Computed values

trigonal Li6BaCa3P2N8 (space group P-3m1, No. 164)
functional: an estimate of Ce³⁺'s light (r2SCAN+U ΔSCF and a learned potential's force constants)
remark: in a strongly distorted host
estimated Ce³⁺ Stokes shift: 0.45 eV
predicted full width at half maximum of each of the two Ce³⁺ emission sub-bands at 300 K: 288 meV